r2SCAN+rVV10 gives Ag(111) under 3% of biaxial tension a d-band centre of top-layer Ag relative to the Fermi level of -4.35 eV.